Simulation summary

According to LDA, a free-standing 2D crystal of monoclinic MoSeS [C2/m] (2 layers) has an ionization potential of 5.24 eV.
According to HSE06@PBE, a free-standing 2D crystal of rhombohedral Bi<sub>2</sub>Te<sub>3</sub> [R-3m] (1 layer) has an ionization potential of 5.61 eV. When Bi2Te3 (R-3m) is measured, the ionisation energy is 5.3 eV (photoemission threshold).